| compound | space group | system | theory | remark | result | observed |
|---|---|---|---|---|---|---|
| Cu2HgSiTe2S2 | C2, no. 5 | - | perturbation theory (r2SCAN) | - | electronic permittivity, as AMSET was given it 10.9 | - |
| ScPdZn | Cmcm | - | r2SCAN | - | bulk modulus 114 GPa | - |
| TiO2 | Pbca | temperature: 300 | Boltzmann equation in PET-MAD, on a structure that the potential relaxed and DFT didn't | - | mean lattice thermal conductivity at 300 K by the Boltzmann equation in a learned potential 5.45 W/(m K); lattice thermal conductivity in its best direction at 300 K by the Boltzmann equation in a learned potential 5.66 W/(m K); lattice thermal conductivity in its worst direction at 300 K by the Boltzmann equation in a learned potential 5.13 W/(m K); ratio of the best direction's lattice thermal conductivity to the worst's at 300 K by the Boltzmann equation in a learned potential 1.10; mean lattice thermal conductivity with one isotope of each element at 300 K by the Boltzmann equation in a learned potential 5.46 W/(m K); mean width of the phonons, as a share of their frequency, at 300 K by the Boltzmann equation in a learned potential 3.98 % | TiO2 (phase not stated): thermal conductivity = 3.4 W/(m K) (ceramic, commercial substrate) |
| Ba2CeO4 | P-62m, no. 189 | - | HSE06 | - | calculated least direct gap 3.94 eV | - |
| NdCr19O48 | R3, no. 146 | - | r2SCAN+U | without scattering by spins | lattice thermal conductivity along a at 300 K by the Boltzmann equation in r2SCAN+U 0.75 W/(m K); lattice thermal conductivity along b at 300 K by the Boltzmann equation in r2SCAN+U 0.75 W/(m K); lattice thermal conductivity along c at 300 K by the Boltzmann equation in r2SCAN+U 0.79 W/(m K); lattice thermal conductivity in its best direction at 300 K by the Boltzmann equation in r2SCAN+U 0.79 W/(m K); mean lattice thermal conductivity with one isotope of each element at 300 K by the Boltzmann equation in r2SCAN+U 0.77 W/(m K) | - |
| Zr6Ta2Ir5Ag3Sn6Ge2 | I-43m | - | HSEsol | - | calculated least direct gap 1.18 eV; density 10.42 g/cm³ | - |
| Ga2PTe | P-3m1, no. 164 | - | HSE06 | - | calculated band gap 1.32 eV | - |
| Cu2BeSnTe4 | I-4 | - | HSE06+D3 | - | volume 25.7 Å³/atom | - |